Crystal; Functional; Remark; Result
InSe(0001) (P63/mmc)/cubic BaF2(111) junction; r2SCAN+rVV10 with HSE06 band edges; -; "VBO (InSe − BaF2) 3.52 eV; CBO (InSe − BaF2) -4.19 eV"
Fm-3m LiBr(100) on Fm-3m SrSe(100); r2SCAN+rVV10 with HSE06 band edges; -; "VBO (LiBr − SrSe) -1.98 eV; CBO (LiBr − SrSe) 1.22 eV"
Pm-3m KZnF3(110) on F-43m InP(110); r2SCAN+rVV10 with HSE06 band edges; -; "VBO (KZnF3 − InP) -3.23 eV; CBO (KZnF3 − InP) 1.76 eV"
orthorhombic YAlO3(110)/monoclinic La2Si2O7(001) junction; r2SCAN+rVV10 with HSE06 band edges; -; "VBO (YAlO3 − La2Si2O7) 0.358 eV; CBO (YAlO3 − La2Si2O7) 0.766 eV"
Fm-3m NaI(100) on Fm-3m KBr(100); r2SCAN+rVV10 with HSE06 band edges; -; "VBO (NaI − KBr) 1.27 eV; CBO (NaI − KBr) 0.224 eV"
orthorhombic Cu2CdGeS4(110)/orthorhombic RuAs2(010) junction; r2SCAN+rVV10 with HSE06 band edges; -; "VBO (Cu2CdGeS4 − RuAs2) -0.0533 eV; CBO (Cu2CdGeS4 − RuAs2) 0.646 eV"
P4/nmm BaHBr(001) on I4/mmm Ca4As2O(001); r2SCAN+rVV10 with HSE06 band edges; -; "VBO (BaHBr − Ca4As2O) -1.91 eV; CBO (BaHBr − Ca4As2O) 0.310 eV"
hexagonal GaN(11-20)/orthorhombic Ge2ON2(110) junction; r2SCAN+rVV10 with HSE06 band edges; -; "VBO (GaN − Ge2ON2) 1.10 eV; CBO (GaN − Ge2ON2) -0.163 eV"
cubic CdS(110)/hexagonal PrBr3(10-10) junction; r2SCAN+rVV10 with HSE06 band edges; 4f levels left out; "VBO (CdS − PrBr3) 1.05 eV; CBO (CdS − PrBr3) -1.15 eV"
cubic NaCl(100)/cubic InP(100) junction; r2SCAN+rVV10 with HSE06 band edges; -; "VBO (NaCl − InP) -2.91 eV; CBO (NaCl − InP) 2.39 eV"
cubic Xe(111)/trigonal BaMg2Bi2(0001) junction; r2SCAN+rVV10 with HSE06 band edges; -; "VBO (Xe − BaMg2Bi2) -4.66 eV; CBO (Xe − BaMg2Bi2) 1.74 eV"
cubic BaF2(110)/rhombohedral RbErS2(10-14) junction; r2SCAN+rVV10 with HSE06 band edges; 4f levels left out; "VBO (BaF2 − RbErS2) -5.17 eV; CBO (BaF2 − RbErS2) 0.500 eV"
cubic GaSb(110)/cubic Li2Se(110) junction; r2SCAN+rVV10 with HSE06 band edges; -; "VBO (GaSb − Li2Se) 2.41 eV; CBO (GaSb − Li2Se) -0.656 eV"
cubic Ge(110)/cubic Gd2Ti2O7(110) junction; r2SCAN+rVV10 with HSE06 band edges; 4f levels left out; "VBO (Ge − Gd2Ti2O7) 3.63 eV; CBO (Ge − Gd2Ti2O7) -0.188 eV"
Pm-3m SrZrO3(100) on P63/mmc WSe2(0001); r2SCAN+rVV10 with HSE06 band edges; -; "VBO (SrZrO3 − WSe2) -0.862 eV; CBO (SrZrO3 − WSe2) 2.57 eV"
P63/mmc MoS2(0001) on F-43m InP(110), fit 3; r2SCAN+rVV10 with HSE06 band edges; -; "VBO (MoS2 − InP) -0.0745 eV; CBO (MoS2 − InP) -0.0102 eV"